AlBiSe (P2_1/m), uniaxially strained by +2.4% along [010], zero transverse strain
functional: r²SCAN+D3(BJ)
remark: without LO-TO splitting
top zone-centre optical mode: 386 cm⁻¹